DFT results

DD-RSH-CAM run on fluorite CaF₂, Mo_Ca (remark: this charge state isn't settled) finished: dNN(Mo–F) at q = +4 = 1.85 Å, distance of the Mo atom from the lattice site, charge +4 = 0.02 Å, dNN(Mo–F) at q = +3 = 1.94 Å, distance of the Mo atom from the lattice site, charge +3 = 0.02 Å, dNN(Mo–F) at q = +2 = 2.06 Å, distance of the Mo atom from the lattice site, charge +2 = 0.00 Å
DD-RSH-CAM run on α-AlF₃, Moᵢ finished: dNN(Mo–F) at q = -1 = 2.06 Å, dNN(Mo–F) at q = -3 = 2.09 Å